a-InGaZnO4 with 6.9 surface OH sites per nm², band of the O-H stretch of weakly hydrogen-bonded OH bonded to Ga (one mode per cell) at the reacting site before the step O-H* + TiCl4 → O-TiCl3* + HCl, cell covering 1.2 square nanometres; PBEsol (remark: one small patch, and a learned potential made the glass); mean length of the stretching bonds: 0.985 Å
amorphous Si3N4 with 4.3 NH2 and 4.3 NH per nm², band of the antisymmetric C-H stretch of CH3 bonded to N (the 3rd highest in wavenumber of 3 such; 3 modes per cell) at the reacting site after the step N-H* + Hf(NMe2)4 → N-Hf(NMe2)3* + HNMe2, 1.2 nm² cell; rev-vdW-DF2 (remark: one small patch, and a learned potential made the glass; the product may have lower forms); mean length of the stretching bonds: 1.112 Å